First-principles data

We ran ωB97M(2)//PBE0-D3(BJ) on the gas-phase reaction AlMe2(NHiPr) → AlHMe2 + HN=CMe2 (remark: not checked against measurements) and found that its reaction enthalpy at 298 K is 175.6 kJ/mol.
We ran PW6B95-D3(BJ)//ωB97X-D3(BJ) on the gas-phase insertion TaBr5 + SiH2 → Ta(SiH2Br)Br4 (remark: the same calculation in ωB97M-V missed its lab check on transition metals' reaction enthalpies; the bond is only partly broken in the product) and found that its enthalpy of reaction at 298 K is -223.8 kJ/mol.
When the gas-phase reaction SiH3OC(CF3)(CHC(CF3)(O)) → Hhfac + SiH2 (Hhfac: hexafluoroacetylacetone (enol)) is calculated with r²SCAN-D4//PBE0-D3(BJ) (remark: not checked against measurements), the reaction enthalpy at 298 K is 287.1 kJ/mol.
When the gas-phase reaction Sr(NEt2)2 → SrH(NEt2) + EtN=CHMe is calculated with ωB97M(2)//PBE0-D3(BJ) (remark: not checked against measurements), the reaction enthalpy at 298 K is 156.7 kJ/mol.
When Al(C$_{2}$H$_{5}$)$_{3}$ + HI → Al(C$_{2}$H$_{5}$)$_{2}$I + C$_{2}$H$_{6}$ (gas-phase protonolysis) is calculated with ωB97M-V//ωB97X-D3(BJ), the enthalpy of reaction at 298 K is -171.4 kJ/mol, the reaction free energy ΔG at 100 °C and 1 bar is -171.8 kJ/mol, the reaction free energy ΔG at 200 °C and 1 bar is -172.1 kJ/mol, the reaction free energy ΔG at 300 °C and 1 bar is -172.2 kJ/mol and the reaction free energy ΔG at 400 °C and 1 bar is -172.2 kJ/mol.
When the gas-phase reaction SiMe3(nPr) → SiHMe3 + propene is calculated with PBE0-D3(BJ) (remark: not checked against measurements), the reaction enthalpy at 298 K is 128.2 kJ/mol and the entropy of reaction, ΔS$_{rxn}$ (T = 298 K, P = 1 bar) is 163 J/(mol K).
We ran CCSD(T)//PBE0-D3(BJ) on the gas-phase reaction Pt(Me-amd)2 + H2O → Pt(OH)(Me-amd) + HMe-amd (Me-amd: N,N'-dimethylacetamidinato) (remark: not checked against measurements) and found that its reaction enthalpy at 298 K is 154.9 kJ/mol.
We ran PBE0-D3(BJ)//ωB97X-D3(BJ) on the gas-phase reaction Hf(N(CH3)2)4 + cyclo[NHSiH2NHSiH2] → Hf(cyclo[NSiH2NHSiH2])(N(CH3)2)3 + HN(CH3)2 (second reactant: a molecular model of a silazane ring of two Si; surface modeled: silicon nitride) (remark: not checked against measurements; a structure keeps a stray imaginary mode) and found that its enthalpy of reaction at 298 K is -34.3 kJ/mol.
We ran rev-vdW-DF2//PBE0-D3(BJ) on the gas-phase reaction MoO2Br → MoO2 + Br (remark: not checked against measurements) and found that its reaction enthalpy at 298 K is 390.6 kJ/mol.
When the gas-phase reaction GaI3 + H2S → GaI2(SH) + HI is calculated with ωB97M-V//PBE0-D3(BJ) in PySCF (remark: not checked against measurements), the reaction enthalpy at 298 K is 35.1 kJ/mol.
We ran r²SCAN-D4//PBE0-D3(BJ) on the gas-phase reaction Zr(OMe)4 + H2S → Zr(OMe)3(SH) + MeOH (remark: not checked against measurements) and found that its reaction enthalpy at 298 K is 32.6 kJ/mol.
We ran ωB97M-V//ωB97X-D3(BJ) on SiH(CH$_{3}$)$_{3}$ + HCl → SiHCl(CH$_{3}$)$_{2}$ + CH$_{4}$ (gas-phase protonolysis) and found that its enthalpy of reaction at 298 K is -107.8 kJ/mol, its reaction free energy ΔG at 100 °C and 1 bar is -109.2 kJ/mol, its reaction free energy ΔG at 200 °C and 1 bar is -109.3 kJ/mol, its reaction free energy ΔG at 300 °C and 1 bar is -109.3 kJ/mol and its reaction free energy ΔG at 400 °C and 1 bar is -109.1 kJ/mol.
We ran RPBE//PBE0-D3(BJ) on the gas-phase reaction Al(CH3CH(CH2)CH3)Cl2 → Al(CH3)Cl2 + CH3CHCH2 (remark: not checked against measurements) and found that its reaction enthalpy at 298 K is 40.4 kJ/mol.
When the gas-phase reaction Hf(CH3O)(MeCp)2(CH3) + cyclo[OSiH2OSiH2] → Hf(OSiH2OSiH2CH3)(CH3O)(MeCp)2 (second reactant: a molecular model of a siloxane ring of two Si; surface modeled: silica) is calculated with ωB97M-V//ωB97X-D3(BJ) (remark: not checked against measurements), the enthalpy of reaction at 298 K is -215.5 kJ/mol, the reaction free energy ΔG at 100 °C and 1 bar is -152.5 kJ/mol, the reaction free energy ΔG at 200 °C and 1 bar is -134.5 kJ/mol, the reaction free energy ΔG at 300 °C and 1 bar is -116.4 kJ/mol and the reaction free energy ΔG at 400 °C and 1 bar is -98.4 kJ/mol.
When the gas-phase reaction SiH3(NiPr2) + NH3 → SiH3(NH2) + HNiPr2 is calculated with ωB97M-V//PBE0-D3(BJ) (remark: not checked against measurements), the reaction enthalpy at 298 K is -6.1 kJ/mol, the ΔG$_{rxn}$ at 298 K and 1 bar is -14 kJ/mol, the ΔG$_{rxn}$ at 500 K and 1 bar is -20 kJ/mol and the ΔG$_{rxn}$ at 700 K and 1 bar is -26 kJ/mol.
When the gas-phase reaction Ru(dmpd)2 + NH3 → Ru(dmpd)(NH2) + Hdmpd (dmpd: 2,4-dimethylpentadienyl) is calculated with CCSD(T)//PBE0-D3(BJ) (remark: not checked against measurements), the reaction enthalpy at 298 K is 185.2 kJ/mol.
We ran rev-vdW-DF2//PBE0-D3(BJ) on the gas-phase reaction NbF4 → NbF3 + F (remark: not checked against measurements; a ground state's spin is unsure) and found that its reaction enthalpy at 298 K is 593.2 kJ/mol.
When the gas-phase silylation reaction IrH(CO)$_{4}$ + SiH$_{4}$ → Ir(SiH$_{3}$)(CO)$_{4}$ + H$_{2}$ is calculated with PW6B95-D3(BJ)//ωB97X-D3(BJ) (remark: not checked against measurements), the enthalpy of reaction at 298 K is -24.5 kJ/mol.
When the gas-phase reaction BiH2(NEt2) → BiH + HNEt2 is calculated with ωB97M-V//PBE0-D3(BJ) in PySCF (remark: not checked against measurements; spin-orbit coupling is treated only roughly), the reaction enthalpy at 298 K is -31.8 kJ/mol.
We ran PW6B95-D3(BJ)//ωB97X-D3(BJ) on the exchange reaction SiCl(CH$_{3}$)$_{3}$(g) + BH$_{3}$(g) → SiH(CH$_{3}$)$_{3}$(g) + BH$_{2}$Cl(g) (remark: not checked against measurements) and found that its enthalpy of reaction at 298 K is 11.8 kJ/mol.
We ran optB88-vdW//PBE0-D3(BJ) on the gas-phase reaction CH2CHOH → C2H2 + H2O (remark: not checked against measurements) and found that its reaction enthalpy at 298 K is 132.6 kJ/mol.
We ran ωB97M-V//PBE0-D3(BJ) on the gas-phase reaction Sb(SiMe3)3 + NH3 → Sb(SiMe3)2(NH2) + SiHMe3 (remark: not checked against measurements) and found that its reaction enthalpy at 298 K is 80.3 kJ/mol, its ΔG$_{rxn}$ at 298 K and 1 bar is 67 kJ/mol, its ΔG$_{rxn}$ at 500 K and 1 bar is 57 kJ/mol and its ΔG$_{rxn}$ at 700 K and 1 bar is 46 kJ/mol.
We ran ωB97M-V//ωB97X-D3(BJ) on SiH$_{2}$I$_{2}$ + HCl → SiH$_{2}$ClI + HI (gas-phase protonolysis) and found that its enthalpy of reaction at 298 K is -15.5 kJ/mol, its reaction free energy ΔG at 100 °C and 1 bar is -18.4 kJ/mol, its reaction free energy ΔG at 200 °C and 1 bar is -19.3 kJ/mol, its reaction free energy ΔG at 300 °C and 1 bar is -20.2 kJ/mol and its reaction free energy ΔG at 400 °C and 1 bar is -21.1 kJ/mol.
When the gas-phase reaction HfCpCl3 + cyclo[OSiH2OSiH2] → Hf(OSiH2OSiH2Cl)CpCl2 (second reactant: a molecular model of a siloxane ring of two Si; surface modeled: silica) is calculated with PBE0-D3(BJ)//ωB97X-D3(BJ) (remark: not checked against measurements), the enthalpy of reaction at 298 K is -128.3 kJ/mol.